According to r2SCAN+rVV10, TaCl5 adsorbed on a full inhibitor layer of butanethiol (bound by BuSH → C4H9* + S* + ½ H2; 2.7 per nm²) on bare W(110) surface (slab cell with a surface area of 1.48 nm²) (remark: it binds more strongly between the inhibitors) has a shortest tantalum–hydrogen distance, from the molecule to an inhibitor of 3.17 Å, a Δz of the precursor's Ta from the undisturbed layer's top heavy atom, positive above it of 1.6 Å and a net QTAIM (Bader) charge of the adsorbed species of -0.37 e.